DFT results

We ran LAK on r²SCAN geometries on a Zn atom (bonded to 5 O; 3.13 Å from the defect) at interstitial H (charge -1; as H on metal; nearest metals In at 1.8 Å, Zn at 1.9 Å, Zn at 2.5 Å, Zn at 3.0 Å and Zn at 3.0 Å) in In-Ga-Zn oxide (amorphous, 1:3:6 metal atomic ratio) (remark: such values missed their lab check; a learned potential made the glass; usually not the lowest form at this charge) and found that its C_Q(⁶⁷Zn) is 37.0 MHz.

We ran r²SCAN on a Zn atom (bonded to 4 O; 3.55 Å from the defect) at an O vacancy holding one H (charge +1; as H on metal; the missing O was bonded to 3 Ga; nearest metals Ga at 1.8 Å, Ga at 1.8 Å, Ga at 3.3 Å, Ga at 3.4 Å and Ga at 3.4 Å) in amorphous In-Ga-Zn oxide (In:Ga:Zn = 1:3:2) (remark: such values missed their lab check; a learned potential made the glass) and found that its C_Q(⁶⁷Zn) is 13.2 MHz and its asymmetry η$_{Q}$ of the quadrupole coupling tensor is 0.74.

We ran LAK on r²SCAN geometries on a Zn atom (bonded to 4 O; to 5 O without the defect; 3.47 Å from the defect) at interstitial H (charge -1; as a hydroxyl; nearest metals Zn at 2.3 Å, Zn at 2.4 Å, In at 2.8 Å, Zn at 3.0 Å and In at 3.0 Å) in amorphous In-Zn oxide (In:Zn = 1:2) (remark: such values missed their lab check; a learned potential made the glass; it may ionize in a larger cell; metals trap two of the electrons, and in HSE06 such forms are almost never as stable as charge +1; the sign means little, as η is near 1) and found that its C_Q(⁶⁷Zn) is 21.1 MHz.

We ran r²SCAN with semicore states on a Zn atom (bonded to 4 O at 1.94 to 1.99 Å) (the higher in coupling of 2 such) in In-Ga-Zn oxide (amorphous, 5:1:6 metal atomic ratio) (defect-free, melt-quenched sample 7) (remark: such values missed their lab check; a learned potential made the glass) and found that its C_Q(⁶⁷Zn) is 21.5 MHz.

When a Zn atom (neighbours O at 1.98, 2.02, 2.02 and 2.49 Å; H at 1.71 Å; nearest metal Zn at 3.12 Å; 1.71 Å from the defect) at interstitial H (charge -1; as H on metal; nearest metals Zn at 1.7 Å, In at 1.9 Å, In at 2.8 Å, Zn at 2.8 Å and Zn at 2.9 Å) in amorphous oxide of In and Zn in the atomic ratio 1:5 is calculated with LAK on r²SCAN geometries (remark: such values missed their lab check; a learned potential made the glass; usually not the lowest form at this charge), the C_Q(⁶⁷Zn) is 16.7 MHz and the asymmetry η$_{Q}$ of the quadrupole coupling tensor is 0.45.

When a Zn atom (bonded to 4 O at 2.01 to 2.07 Å) in amorphous oxide of Ga and Zn in the atomic ratio 1:5 (defect-free, melt-quenched sample 4) is calculated with r²SCAN with semicore states (remark: such values missed their lab check; a learned potential made the glass), the C_Q(⁶⁷Zn) is -17.6 MHz.

We ran r²SCAN on a Zn atom (bonded to 4 O; 3.35 Å from the defect) at interstitial H (charge -1; as a hydroxyl; nearest metals Ga at 2.5 Å, Ga at 2.6 Å, Zn at 2.6 Å, Zn at 2.9 Å and Zn at 3.4 Å) in amorphous oxide of Ga and Zn in the atomic ratio 1:1 (remark: such values missed their lab check; a learned potential made the glass; metals trap two of the electrons; includes a lasting rearrangement of the glass) and found that its C_Q(⁶⁷Zn) is -10.1 MHz and its asymmetry η$_{Q}$ of the quadrupole coupling tensor is 0.28.

When a Zn atom (bonded to 5 O at 2.02 to 2.10 Å) in amorphous oxide of In and Zn in the atomic ratio 1:3 (defect-free, melt-quenched sample 7) is calculated with r²SCAN with semicore states (remark: such values missed their lab check; a learned potential made the glass), the C_Q(⁶⁷Zn) is 18.0 MHz.

When a Zn atom (bonded to 4 O and 1 H; to 4 O without the defect; 2.03 Å from the defect) at an O vacancy holding one H (charge +1; as H on metal; the missing O was bonded to 2 Ga and 1 Zn; nearest metals Ga at 1.7 Å, Ga at 1.7 Å, Zn at 2.6 Å, Ga at 3.5 Å and Zn at 3.5 Å) in In-Ga-Zn oxide (amorphous, 2:3:1 metal atomic ratio) is calculated with r²SCAN (remark: such values missed their lab check; a learned potential made the glass; includes a lasting rearrangement of the glass), the C_Q(⁶⁷Zn) is -17.0 MHz and the asymmetry η$_{Q}$ of the quadrupole coupling tensor is 0.80.

When a Zn atom (neighbours O at 1.83, 1.85 and 1.94 Å; nearest metal Zn at 2.86 Å; 2.7 Å from the defect) at an O vacancy (charge +2; the missing O was bonded to 1 Ga and 3 Zn; nearest metals Zn at 2.3 Å, Zn at 2.4 Å, Zn at 2.7 Å, Ga at 3.0 Å and Ga at 3.5 Å) in amorphous oxide of Ga and Zn in the atomic ratio 1:2 is calculated with HSE06 on r²SCAN geometries (remark: such values missed their lab check; a learned potential made the glass), the C_Q(⁶⁷Zn) is 58.7 MHz and the asymmetry η$_{Q}$ of the quadrupole coupling tensor is 0.41.

We ran LAK on r²SCAN geometries on a Zn atom (bonded to 5 O at 1.96 to 2.20 Å) in amorphous In-Ga-Zn oxide (In:Ga:Zn = 3:2:1) (defect-free, quenched sample 6) (remark: such values missed their lab check; a learned potential made the glass) and found that its C_Q(⁶⁷Zn) is 30.8 MHz.

We ran LAK on r²SCAN geometries on a Zn atom (bonded to 4 O at 1.97 to 2.05 Å) in In-Ga-Zn oxide (amorphous, 3:1:1 metal atomic ratio) (defect-free, melt-quenched sample 5) (remark: such values missed their lab check; a learned potential made the glass) and found that its C_Q(⁶⁷Zn) is 15.6 MHz.

When a Zn atom (bonded to 4 O; 3.80 Å from the defect) at an O vacancy with one H 4.0 Å away (charge -1; as H on metal; the missing O was bonded to 2 In and 1 Ga; the metals nearest to the vacant site are Zn at 1.7 Å, In at 2.0 Å, In at 2.5 Å, Zn at 3.0 Å and Ga at 3.5 Å) in amorphous phase of InGaZnO$_{4}$ (270 K/ps quench) is calculated with LAK on r²SCAN geometries (remark: such values missed their lab check; a learned potential made the glass; it may ionize in a larger cell; metals trap two of the electrons, and in HSE06 such forms are almost never as stable as charge +1), the C_Q(⁶⁷Zn) is -13.1 MHz.

We ran HSE06 on r²SCAN geometries on a Zn atom (bonded to 4 O; to 5 O without the defect; 3.87 Å from the defect) at an O vacancy (charge +2; the missing O was bonded to 1 In and 3 Zn; nearest metals Zn at 1.9 Å, Zn at 2.3 Å, Zn at 2.4 Å, In at 2.5 Å and In at 3.3 Å) in amorphous oxide of In and Zn in the atomic ratio 2:1 (remark: such values missed their lab check; a learned potential made the glass) and found that its C_Q(⁶⁷Zn) is -24.4 MHz.

When a Zn atom (bonded to 4 O; to 5 O without the defect; 2.82 Å from the defect) at interstitial H (charge -1; as a hydroxyl; nearest metals Zn at 2.5 Å, In at 2.7 Å, Zn at 2.7 Å, Zn at 2.8 Å and In at 3.1 Å) in In-Ga-Zn oxide (amorphous, 2:1:3 metal atomic ratio) is calculated with LAK on r²SCAN geometries (remark: such values missed their lab check; a learned potential made the glass; metals trap two of the electrons, and in HSE06 such forms are almost never as stable as charge +1; includes a lasting rearrangement of the glass), the C_Q(⁶⁷Zn) is -24.3 MHz.

When a Zn atom (bonded to 3 O and 1 H; to 4 O without the defect; 1.87 Å from the defect) at an O vacancy holding one H (charge +1; as H on metal; the missing O was bonded to 2 Ga and 1 Zn; nearest metals Ga at 1.7 Å, Zn at 2.1 Å, Ga at 2.4 Å, Zn at 3.5 Å and Zn at 3.6 Å) in In-Ga-Zn oxide (amorphous, 1:1:2 metal atomic ratio) is calculated with HSE06 on r²SCAN geometries (remark: such values missed their lab check; a learned potential made the glass), the C_Q(⁶⁷Zn) is 22.3 MHz.